AlNbCN in P3m1 was studied in DFT (r2SCAN), where its lattice constant a equals 3.470 Å and its lattice constant c equals 13.99 Å.

The (100) face of Sc₂Pd₂Ag in P4/mbm, No. 127 (t_film = 11.0 Å) was studied in SOGGA, where its calculated band gap equals 0.0 eV.